[r²SCAN+rVV10] orthorhombic ordered Rb0.5Li0.5Br (Cmcm, No. 63): mean electron effective mass = 0.39 electron masses
[DFT (r2SCAN)] monoclinic LiSbB2O6 (P21/c, No. 14), 121Sb nuclear gamma resonance (NGR) spectrum: isomer shift against InSb (Sb) = 8.88 mm/s, quadrupole coupling (Sb) = 1.10 mm/s, field gradient Vzz (Sb) = -2.51 ×10²¹ V/m², field gradient's asymmetry (Sb) = 0.96